Simulation summary

[VO(C<sub>6</sub>H<sub>5</sub>O<sub>2</sub>)<sub>2</sub>(H<sub>2</sub>O)<sub>2</sub>]⁺ cation in water, distorted octahedral, singlet, ligand bound by 2 phenolic O and 1 phenolic OH, protonated at coordinated phenolic O and phenolic O; ligand, in any protonation state: catecholate / ωB97M-V/SMD//B3LYP-D4 with no outer waters / intrinsic atomic orbital charge on V 1.47 e / mean intrinsic atomic orbital charge per catecholate ligand -0.23 e / mean intrinsic atomic orbital charge per water ligand 0.19 e / intrinsic atomic orbital charge on the oxo ligand -0.38 e / intrinsic atomic orbital charge on the most positive H 0.453 e
aqueous [VO(H2PO4)(H3PO4)(OH)(H2O)2]⁺, distorted octahedral, singlet, ligand bound by 2 phosphoryl O, protonated at phosphoryl O ×5; ligand, in any protonation state: phosphate / ωB97M-V/SMD//B3LYP-D4 with no outer waters / intrinsic atomic orbital charge on V 1.50 e / intrinsic atomic orbital charge on the H2PO4 ligand -0.45 e / intrinsic atomic orbital charge on the H3PO4 ligand 0.14 e / mean intrinsic atomic orbital charge per water ligand 0.18 e / intrinsic atomic orbital charge on the hydroxide ligand -0.23 e / intrinsic atomic orbital charge on the oxo ligand -0.32 e